Simulation summary

The Al_Zr–N_O center in m-zirconium oxide (charge +2, on the O site with 3 Zr at 2.05 to 2.16 Å, atom: Zr with 6 O at 2.03 to 2.25 Å and 1 N at 2.45 Å, 2.2 Å from the defect) was studied in r2SCAN, where its net Bader charge on Zr in the ground state equals 2.61 e and its Bader charge difference Δq of Zr (defective minus pristine crystal) equals -0.05 e.